Task: estimate the HSE06 on r2SCAN+rVV10 geometries result for 2H-WS2 (space group P63/mmc) with Nb replacing 3.12% of the W atoms (5.7×10²⁰ cm⁻³) (bulk layered material, ordered neutral dopants, lattice constants fixed at pristine r2SCAN+rVV10 values, SOC neglected) (remark: not checked against measurements).
Answer: ΔE_VBM (doped minus undoped, host cores aligned) 0.116 eV, spectral weight PKm(k) of the valence band edge state 97 %, fraction of the valence band edge state on niobium 3.2 %, EC(doped) − EC(undoped) with the host cores aligned 0.029 eV, Bloch character retained by the conduction band edge 98 % and CBM weight on Nb 0.8 %